Task: estimate the rev-vdW-DF2 result for Sc3Zr (#187) (remark: doubtful: it includes the strain energy of another functional's geometry).
Answer: heat of formation 0.01 eV per atom